DFT results

a mean-field microkinetic model on rev-vdW-DF2 (worse than guessing on published processes) predicts that Rh deposition on the (211) face of Rh via thermal ALD half-cycles of Rh(acac)3 and NH3 (doses: 10 Pa for 2 s then 100 Pa for 10 s, with 5 s purges, acac: acetylacetonate) (remark: this model missed its lab check; every site acts as a step edge in the model; the model has no sink for the precursor's carbon, so any that stays limits growth; saturation is unsure, as dense layers rebuild the surface; self-limited growth, with solid C favoured) has a net Rh growth per cycle (300 °C) of 0.41 atoms/nm².